We ran r2SCAN on Au3Sb (Pmmn, #59) and found that its density is 14.02 g/cm³, its energy above competing phases is 82 meV/atom, its cohesive energy is 3.11 eV/atom and its states at Fermi level is 0.33 per eV per atom.
When ordered ZnSiSb1.5P0.5 (C2, #5) is calculated with r2SCAN, the density is 4.83 g/cm³, the energy above competing phases is 66 meV/atom and the cohesive energy is 3.00 eV/atom.